With DFT (PBEsol), we obtain for HfZrCu in P4/mmm (remark: doubtful: the average over energy may be far from the value at the Fermi level itself, and can even change the other way) a density of states within about 0.2 eV of the Fermi level of 0.563 states/eV per atom. With WC, we obtain for LaRuSi3 in I4mm a density of states within about 0.2 eV of the Fermi level of 0.371 states/eV per atom.